[rev-vdW-DF2] the reaction H2* → 2 H* on Al-terminated RuAl(100) precovered with 3.7 N(CH3)2 per nm², 1.07 nm² cell (remark: this method missed its lab check on clean surfaces' barriers; the layer has a lower arrangement that the search missed; counts from the reactant's rearranged layer): reverse reaction barrier with respect to separately adsorbed products = 1.31 eV, apparent activation barrier, referenced to the gas-phase reactant = 0.86 eV, TS energy shift, covered minus clean surface, gas-referenced = 0.06 eV